Simulation summary

ZrAl₂SrO₆ (space group Imm2), on the lattice of BaAl2ZrO6
functional: PBEsol
mean NN distance: 1.990 angstrom
⟨dNN⟩ (Sr site, 12-fold coordination): 2.723 angstrom

SnS₂, sheet, +0.75% biaxial strain in its plane
functional: PBEsol
mean NN distance: 2.577 angstrom
vertical distance between the top and bottom atoms: 2.930 angstrom
d_min(Sn–first shell): 2.577 angstrom
longest Sn–neighbour distance in the first coordination sphere: 2.577 angstrom

Sc₂SeTe₂, sheet
functional: PBE
mean NN distance: 2.801 angstrom
vertical distance between the top and bottom atoms: 6.711 angstrom
lattice constant a: 4.071 angstrom
⟨dNN⟩ (Sc site, 6-fold coordination): 2.899 angstrom

chalcopyrite GaCuSe₂, +3% biaxial strain in the (001) plane, other dimensions held
functional: PBE
mean NN distance: 2.493 angstrom
d_min(Ga–first shell): 2.514 angstrom
longest Ga–neighbour distance in the first coordination sphere: 2.514 angstrom

PtZrS₄ (space group P2/m), +2.4% uniaxial strain along [010], other dimensions held
functional: PBE+D3(BJ)
mean NN distance: 2.456 angstrom
d_min(S–first shell): 2.434 angstrom
longest S–neighbour distance in the first coordination sphere: 2.570 angstrom

ReMo₂WSe₈ (space group Pmm2), on the lattice of WMo2ReS8
functional: rev-vdW-DF2
mean NN distance: 2.504 angstrom
⟨dNN⟩ (Se site, 3-fold coordination): 2.511 angstrom

In₂PAs (space group P3m1), +3% biaxial strain in the (0001) plane, other dimensions held
functional: r2SCAN
mean NN distance: 2.625 angstrom
d_min(In–first shell): 2.586 angstrom
longest In–neighbour distance in the first coordination sphere: 2.677 angstrom

B5AlN6 (space group R3), +2% uniaxial strain along [0001], other dimensions held
functional: PBE
mean NN distance: 1.601 angstrom
d_min(Al–first shell): 1.819 angstrom
longest Al–neighbour distance in the first coordination sphere: 1.827 angstrom

PdRuSi₂ (space group P2₁), on the lattice of RuNiSi2
functional: PBEsol
mean NN distance: 2.399 angstrom
⟨dNN⟩ (Pd site, 13-fold coordination): 2.620 angstrom

InYN₂ (space group P4/mmm), on the lattice of YScN2
functional: PBEsol
mean NN distance: 2.337 angstrom
⟨dNN⟩ (In site, 6-fold coordination): 2.342 angstrom

InCu (space group P4/mmm), on the lattice of AgIn
functional: PBE
mean NN distance: 3.077 angstrom
⟨dNN⟩ (Cu site, 12-fold coordination): 3.104 angstrom

MoWO₆ (space group P2₁), +1.12% shear strain between [100] and [010]
functional: PBEsol
mean NN distance: 1.786 angstrom
d_min(O–first shell): 1.735 angstrom

Hf2ZrTiO8 (space group I-42m), +2% uniaxial strain along [110], other dimensions held
functional: r2SCAN
mean NN distance: 1.980 angstrom
d_min(Ti–first shell): 1.853 angstrom
longest Ti–neighbour distance in the first coordination sphere: 1.875 angstrom

Ge2SbAlS5, sheet, +1.6% biaxial strain in its plane
functional: PBEsol
mean NN distance: 2.589 angstrom
vertical distance between the top and bottom atoms: 12.08 angstrom
d_min(S–first shell): 2.393 angstrom
longest S–neighbour distance in the first coordination sphere: 2.857 angstrom

HfPbS₃ (space group Pnma), -1.5% uniaxial strain along [010], other dimensions held
functional: PBE
mean NN distance: 2.579 angstrom
d_min(S–first shell): 2.515 angstrom
longest S–neighbour distance in the first coordination sphere: 2.726 angstrom

ZnSr₂N₂ (space group I4/mmm), +2% biaxial strain in the (001) plane, other dimensions held
functional: PBEsol
mean NN distance: 2.096 angstrom
d_min(Zn–first shell): 1.825 angstrom
longest Zn–neighbour distance in the first coordination sphere: 1.825 angstrom